Calculated properties

Task: estimate the MS1 result for an Ir dopant on a Si site (IrSi) (site 2 of 2) in silica [C2/c, No. 15] (on 1 of 18 sublattice sites).
Answer: M_tot per cell 1 μB and largest local magnetic moment (spin contribution) 0.585 μB